{"formula": "NbCl₃Br", "sg": "C2/m, #12", "case": "neutral Br interstitial (Brᵢ), 30-site supercell", "xc": "r2SCAN+D3(BJ)", "largest atomic shift in the host crystal [Å]": 1.909}
{"formula": "CaLa₅Au₆", "sg": "C2/m, #12", "case": "neutral Ca interstitial (Caᵢ), 24-site supercell", "xc": "r2SCAN", "largest atomic shift in the host crystal [Å]": 1.419}
{"formula": "Ga2BN3", "sg": "Imm2", "case": "neutral N vacancy (next to 1 B), 30-atom cell", "xc": "r2SCAN", "largest atomic shift in the host crystal [Å]": 0.448}
{"formula": "Pt2Ag3", "sg": "P2/m", "case": "neutral C interstitial, 40-atom cell", "xc": "r2SCAN", "largest atomic shift in the host crystal [Å]": 0.224}
{"formula": "RaHfS₃", "sg": "Amm2, #38", "case": "neutral interstitial O atom (Oᵢ), 30-site supercell", "xc": "PBEsol", "largest atomic shift in the host crystal [Å]": 0.540}
{"formula": "Zr₆BI₁₂", "sg": "R-3, #148", "case": "neutral B interstitial (Bᵢ), 38-site supercell", "xc": "r2SCAN", "largest atomic shift in the host crystal [Å]": 0.764}
{"formula": "Pb₂FeNbO₆", "sg": "Amm2, #38", "case": "neutral O interstitial (Oᵢ), 30-site supercell", "xc": "PBEsol", "remark": "not the ground state", "largest atomic shift in the host crystal [Å]": 0.975}
{"formula": "Ba3FeO4", "sg": "R-3c", "case": "neutral Ar interstitial, 32-atom cell", "xc": "HSE06", "largest atomic shift in the host crystal [Å]": 0.547}